Simulation summary

According to MS0, a Lu dopant on a La site (10-fold site) in La₃Pt₂ [R3̄] (1/18 substitution) has a density of states within about 0.4 eV of the Fermi energy of 0.906 states/eV per atom.

According to DFT-HSE06, the (100) Mn₂Hg₅ surface [P4/mbm] (t_film = 14.6 Å) (remark: doubtful: it includes the strain energy of another functional's geometry) has a surface energy of 0.4 J/m².

At the DFT (LDA) level, ZrNiIr [Imma] (remark: doubtful: it includes the strain energy of another functional's geometry) shows a ΔEf of -0.6 eV atom⁻¹.

At the DFT (LDA) level, Si substituting for Al in ZrPt3Al2 [P63/mmc] (1 in 12) (remark: doubtful: it includes the strain energy of another functional's geometry) shows an energy of substitution of 0.7 eV.

According to DFT-PBEsol, a Mn dopant on a Ni site in Mg₂Ni₃As [R3̄m] (1/12 substitution) has a density of states within about 0.4 eV of the Fermi energy of 0.505 states/eV per atom, a DOS spin polarization near EF of -2.70 %, a cell spin magnetic moment of 2.373 Bohr magnetons and a maximum local spin moment of 2.542 Bohr magnetons.

According to DFT-HSE06, a neutral vacant Sb site in Ba₂AgSbO₆ [I4/m] (supercell size: 50 atoms) has a calculated widest gap in the density of states around EF of 0.838 eV, a calculated energy separation between the highest filled and lowest empty states of 0.605 eV, a cell spin magnetic moment of 3 Bohr magnetons and a maximum local spin moment of 0.693 Bohr magnetons.

At the AM05 level, a neutral Ca-on-Y antisite in SrCa₂YSe₄ [P2/m] (32-atom supercell, referenced to the pure elements) (remark: doubtful: it includes the strain energy of another functional's geometry) shows a defect formation energy of -0.6 eV.

At the rVV10 level, a 2D slab of SnPt₃S₈ [P2/m] (number of layers: 1) shows an ionization energy of 6.3 eV.

According to SevenNet-0+D3(BJ) (machine-learned potential), K₂SrZn₂S₄ [C2/m] has a bulk elastic modulus of 29 GPa.

According to DFT-PBEsol, BaSn3O4 [P-62c] has a static k value of 15.

According to SevenNet-l3i5 (machine-learned potential), Be2SeTe [I-42d] has a min. optical phonon freq. at Γ (imag. as negative) of 102.0 cm⁻¹.

According to DFT-r2SCAN, Pd2P [Fm-3m] has an average volume per atom of 15 Å³ per atom.

At the SOGGA level, WS₂O [P4/mmm] shows an average volume per atom of 20 Å³ per atom.

At the DFT-HSE06 level, the (110) Lu₂Zr₂O₇ surface [C2/m] (t_film = 10.9 Å) shows an EA of 2.5 eV.

According to TM, the (001) RhPt₈Al₂ surface [C2/m] (t_film = 5.9 Å) has a work function of 4.8 eV.

At the DFT (LDA) level, the (110) HgZnSeTe surface [Pmn2₁] (t_film = 7.7 Å) shows an EA of 4.2 eV.